DFT results

compound  system  method  vertical rise Δz of Al at 97.39 fs [Å]  vertical rise Δz of Al at 113.34 fs [Å]
(10-10) surface of AlN with one OH bonded to each surface Al and one H bonded to each surface N  recoil ejection of Al from the surface, single recoil event of 24.74 eV, Al knocked outward at 0° to the surface normal, starting 3.09 Å below the highest atom, 4 Al-N bonds to the substrate, 0.93 nm² supercell at 0 K  r²SCAN molecular dynamics  6.54  7.01